DFT results

## glassy InGaZnO₄, O atom (neighbours Ga at 1.85 Å (which has 3 O), Zn at 1.92 Å (5 O), In at 2.14 Å (5 O), Zn at 2.16 Å (4 O); 2.58 Å from the defect) at an O vacancy (charge +1; the missing O was bonded to 1 In, 1 Ga and 2 Zn; nearest metals Ga at 1.8 Å, Zn at 2.1 Å, Zn at 2.1 Å, In at 2.7 Å and In at 3.2 Å)
LAK on r2SCAN geometries results
remark: not checked against measurements; a learned potential made the glass; this form is never the stable one in HSE06
¹⁷O isotropic hfcc: -46.0 MHz
¹⁷O hyperfine principal value (smallest in magnitude): -36.9 MHz
principal ¹⁷O hyperfine coupling constant of intermediate magnitude: -37.4 MHz
largest-magnitude principal value of the ¹⁷O hyperfine tensor: -63.7 MHz